Calculated properties

| compound | symmetry | case | functional | result |
|---|---|---|---|---|
| CsYIn2Cl6 | R3, #146 | substitutional Zn impurity at the In site (site 2 of 2), 1 in 6 | HSE06 | calculated occupied-unoccupied gap 1.143 eV; total spin magnetic moment of the cell 1 μ_B; maximum spin magnetic moment on a single atom 0.354 μ_B |
| ordered Sn0.8Ge0.2Te | I4, #79 | (100) facet, 19.7 Å film | PBEsol | calculated energy band gap 0.45 eV |